DFT results

Compound	Case	Functional	Remark	Result
amorphous Si3N4 film surface with NH2 and NH site densities of 4.3 and 4.3 nm⁻², respectively	reaction N-H* + RuCp2 → N-Ru(C5H5)* + CpH (RuCp2 = bis(cyclopentadienyl)ruthenium) at a full inhibitor layer of acetylacetone (enol) (bound by Hacac + NH2* → C5H7O2* + NH3; 3.4 per nm²), 1.16 nm² surface unit cell, gas-phase pressure of 10 Pa	transition-state theory on ωB97M-V//r2SCAN+rVV10	not checked against measurements; from a constrained structure, not a true saddle; its edge-sharing tetrahedra may be unusually reactive; one patch of a glass that a learned potential made; the final products' energy is unknown; the slab has a lower form; with estimated vibrations	log10 of net reaction events per site per second at 150 °C, disregarding competing reactions -69.8; log10 of net reaction events per site per second at 250 °C, disregarding competing reactions -56.5; log10 of net reaction events per site per second at 350 °C, disregarding competing reactions -47.5
methylated amorphous SiO2 (a model of SiOCH), with 2.8 Si-CH3 and 1.4 OH per nm²	reaction butanal → C4H8O(CH3)* (in which the surface's Si-C bond parts, with what it took from the surface in brackets), 1.45 nm² cell, gas at 10 Pa	transition-state theory on rev-vdW-DF2//r2SCAN+rVV10	this method missed its lab check on sticking probabilities; one patch of a glass that a learned potential made; the slab may have a lower form; with estimated vibrations	log10 of net reaction events per site per second at 150 °C, disregarding competing reactions -24.3; log10 of net reaction events per site per second at 250 °C, disregarding competing reactions -19.8; log10 of net reaction events per site per second at 350 °C, disregarding competing reactions -16.8; log10 of net reaction events per site per second at 450 °C, disregarding competing reactions -14.6
clean W(110)	reaction HfCl4 → HfCl3* + Cl* at a full inhibitor layer of 2,2,6,6-tetramethyl-3,5-heptanedione (enol) (bound by Hthd → C11H19O2* + ½ H2; 1.3 per nm²), less one molecule per cell,, 1.48 nm² surface unit cell, gas-phase pressure of 10 Pa	transition-state theory on rev-vdW-DF2//r2SCAN+rVV10	not checked against measurements; the product can fall back, so it assumes a further step that takes 1 s; with estimated vibrations	log10 of net reaction events per site per second at 150 °C, disregarding competing reactions -1.4; log10 of net reaction events per site per second at 250 °C, disregarding competing reactions -1.1; log10 of net reaction events per site per second at 350 °C, disregarding competing reactions -0.8
amorphous Al2O3 surface with an OH density of 7.2 nm⁻²	reaction Ru(tmm)(CO)3 → Ru(tmm)(CO)2* + CO (Ru(tmm)(CO)3 = tricarbonyl(trimethylenemethane)ruthenium), 1.11 nm² surface unit cell, gas-phase pressure of 10 Pa	transition-state theory on rev-vdW-DF2//r2SCAN+rVV10	this method missed its lab check on sticking probabilities; a lower path may exist; one patch of a glass that a learned potential made; the slab has a lower form	log10 of net reaction events per site per second at 150 °C, disregarding competing reactions -11.5; log10 of net reaction events per site per second at 250 °C, disregarding competing reactions -9.3; log10 of net reaction events per site per second at 350 °C, disregarding competing reactions -7.9; log10 of net reaction events per site per second at 450 °C, disregarding competing reactions -6.8
amorphous HfO2 with 6.7 OH per nm²	reaction O-H* + Hf(NEtMe)4 → O-Hf(NEtMe)3* + HNEtMe (Hf(NEtMe)4 = tetrakis(ethylmethylamido)hafnium) at a full inhibitor layer of aniline (bound by aniline + OH* → C6H6N* + H2O; 4.2 per nm²), 1.19 nm² cell, gas at 10 Pa	transition-state theory on rev-vdW-DF2//r2SCAN+rVV10	not checked against measurements; a surface atom is drawn up, over an unknown barrier; an unconfirmed saddle; crowded by its periodic images; one patch of a glass that a learned potential made; with estimated vibrations	log10 of net reaction events per site per second at 150 °C, disregarding competing reactions -25.9; log10 of net reaction events per site per second at 250 °C, disregarding competing reactions -22.3; log10 of net reaction events per site per second at 350 °C, disregarding competing reactions -19.9
bare Ru(0001)	reaction Hf(MeCp)2Me(OMe) → C14H19HfO* + H* (by C-H scission; Hf(MeCp)2Me(OMe) = methoxo(methyl)bis(methylcyclopentadienyl)hafnium) at a full inhibitor layer of acetic acid (bound by AcOH → C2H3O2* + ½ H2; 7.6 per nm²), less one molecule per cell,, 1.57 nm² cell, gas at 10 Pa	transition-state theory on optB88-vdW//r2SCAN+rVV10	not checked against measurements; a product has no bond to the surface, and might desorb; assumes that the H is carried off; with estimated vibrations	log10 of net reaction events per site per second at 150 °C, disregarding competing reactions -17.4; log10 of net reaction events per site per second at 250 °C, disregarding competing reactions -14.9; log10 of net reaction events per site per second at 350 °C, disregarding competing reactions -13.2
clean Mo(110)	reaction MoO2Cl2 → MoO2Cl* + Cl* at a full inhibitor layer of trichloro(propyl)silane (bound by Si(nPr)Cl3 → SiC3H7* + 3 Cl*; 2.0 per nm²), 1.54 nm² surface unit cell, gas-phase pressure of 10 Pa	transition-state theory on rev-vdW-DF2//r2SCAN+rVV10	not checked against measurements; from a constrained structure, not a true saddle; the inhibitors move aside, over an unknown barrier; the product can fall back, so it assumes a further step that takes 1 s; the top may be a constrained point on the way into the layer; with estimated vibrations	log10 of net reaction events per site per second at 250 °C, disregarding competing reactions -3.0; log10 of net reaction events per site per second at 400 °C, disregarding competing reactions -5.6; log10 of net reaction events per site per second at 550 °C, disregarding competing reactions -7.1